Simulation summary

r2SCAN meta-GGA predicts that rhombohedral Cs2RbZn3H9 [#166] has a mass density of 4.296 g/cc, a mean nearest-neighbour (NN) spacing of 2.123 Å, a lattice constant a of 5.997 Å, a unit-cell parameter c of 20.72 Å and an average of the 6 shortest interatomic distances from the Zn site of 1.914 Å. Hartree-Fock+SOC predicts that orthorhombic Rb2CuAuC4 [#47] (at 0.5 gigapascals) has a cell volume per atom of 29.1 Å3/atom. WC predicts that rhombohedral Cd4HgS4Se [#160] has a cell volume per atom of 25.2 Å3/atom. DFT (PBEsol) predicts that triclinic CuAgAl2S2Se2 [#1] has a cell volume per atom of 20.9 Å3/atom. DFT (PBEsol) predicts that rhombohedral Cd3HgSeTe3 [#160] has a cell volume per atom of 32.7 Å3/atom. DFT (PBEsol) gives cubic SrMgZnAl [#216] (at 1.5 gigapascals) a lattice constant a of 7.059 Å, a mass density of 3.857 g/cc and a mean nearest-neighbour (NN) spacing of 3.057 Å. HSE06 hybrid DFT predicts that hexagonal NaO (disodium peroxide) [#194] has a theoretical band gap Eg of 3.90 eV. DFT (PBEsol) gives NaLuO2 [I41/amd] (on the lattice of NaYO2) a theoretical smallest valence-to-conduction band gap at the same k-point of 3.526 eV. MS-B86bl gives trigonal HfTi2In3 [#164] an electronic density of states near the Fermi level (within about 0.2 eV) of 0.852 states/eV per atom. SevenNet-l3i5 (machine-learned potential) gives BaLaN [P4/nmm] (remark: doubtful: it relaxed to a cell whose proportions differ from the given one's by over 8%) a lowest optical phonon frequency at Γ (imaginary shown as negative) of 28.64 cm^-1. MACE-MPA-0 (machine-learned potential) predicts that orthorhombic GaBPSb [#24] has a compression modulus of 76 GPa. DFT (PBEsol) gives Cs2GeP2 [Ibam] a cell volume per atom of 33.2 Å3/atom. GW (G₀W₀@r2SCAN) gives triclinic H2InCl5 [#1] (in the unit cell of H2GaCl5) a theoretical band gap Eg of 6.46 eV. r2SCAN meta-GGA predicts that tetragonal ordered Sc0.2Ga0.8N [#119] (in the unit cell of ScAl4N5) has a mean nearest-neighbour (NN) spacing of 1.925 Å and an average of the 4 shortest interatomic distances from the Ga site of 1.915 Å. DFT (PBEsol) gives HfGeO4 [C2/m] a lowest optical phonon frequency at Γ (imaginary shown as negative) of 79.60 cm^-1, an ε∞ (isotropic average) of 3.996 and a directionally averaged long-wavelength refractive index of 1.999. HSE06 hybrid DFT gives La3AuCu2 [P4/mmm] (remark: without LO-TO splitting) a top zone-centre optical mode of 112 cm^-1. r2SCAN meta-GGA predicts that CsAcSe2 [P63/mmc] (+1.6% biaxial strain in the (11-20) plane) has an E_strain of 3.574 meV per atom and a mean in-plane stress (negative in compression) of 0.906 GPa. optB88-vdW gives tetragonal Rh2Cu3 [#139] (at 8 gigapascals) (remark: doubtful) a magnetic moment of 0.10 μ_B/atom. DFT (PBEsol) gives orthorhombic HfSi3O8 [#71] a Debye temperature from elastic constants of 790.9 K. DSH gives Pb4SnTe5 [I4/mmm] a theoretical smallest valence-to-conduction band gap at the same k-point of 0.671 eV. Experimentally, Pb0.8Sn0.2Te (alloy, Fm-3m) has a band gap of 0.21 eV (300 K, p-type, near-surface region, from extrapolation of capacitance curve, electrolyte capacitance-voltage). DFT (PBEsol) gives Mn2N [P63/mmc] (remark: without LO-TO splitting) a top zone-centre optical mode of 607 cm^-1. DFT (PBEsol) gives tetragonal ordered AlP0.8Sb0.2 [#82] a transverse sound velocity vt of the polycrystalline aggregate of 3.798 km s⁻¹ and a Debye temperature from elastic constants of 449.7 K. DFT (PBEsol) gives orthorhombic Ta2Mn2Ir3Rh [#69] an enthalpy of mixing ΔH_mix from the P4/mmm end members TaMnIr2 and TaMnRh2 of -2.770 meV per atom, a VRH Poisson's ratio of 0.273, a vL (polycrystal) of 5.310 km s⁻¹, a transverse sound velocity vt of the polycrystalline aggregate of 2.967 km s⁻¹ and a Debye temperature from elastic constants of 407.4 K. optPBE-vdW gives trigonal Co2Zn2Ge [#164] (under uniaxial strain of -2.4% in the [11-20] direction) an electronic density of states near the Fermi level (within about 0.2 eV) of 0.678 states/eV per atom, an E_strain of 3.504 meV per atom and a uniaxial stress σ (positive in tension) of -3.164 GPa.